First-principles data

We ran r2SCAN+rVV10 on La$_2$NaKBr$_8$ (P2/m, No. 10) and found that its heat of formation is -2.08 eV atom⁻¹.
When TaV(PO4)3 (R3c) is calculated with r2SCAN+U, the density is 3.72 g/cm^3.
We ran r²SCAN on Ga$_2$YLaO$_6$ (Pmc2$_1$, No. 26) and found that its average Bader volume per La atom is 17.0 Å³, its average Bader volume per Y atom is 12.2 Å³, its average Bader volume per Ga atom is 6.8 Å³ and its average Bader volume per O atom is 12.0 Å³.
When 119Sn Mössbauer spectroscopy of SnIn$_2$AgBa (I4mm, No. 107) is calculated with r²SCAN, the Sn Mössbauer shift δ (w.r.t. CaSnO$_3$ or SnO$_2$) is 2.03 mm/s, the quadrupole splitting ΔE$_Q$ of Sn is 0.31 mm/s, the electric field gradient V$_{zz}$ at Sn is -3.75 ×10²¹ V/m² and the EFG asymmetry parameter η at the Sn site is 0.00.